DFT results

Compound  Space group  Functional  Static dielectric constant ε_0
PbMg3TeSSe2  Cm  r2SCAN  9.5